Simulation summary

compound & symmetry & method & remark & alloy formation enthalpy from the Fm-3m parent compounds Na2S and K2S [meV atom⁻¹] \\
\hline
K5Na3S4 & P-43m & HSE & doubtful: it includes the strain energy of another functional's geometry & 50.43 \\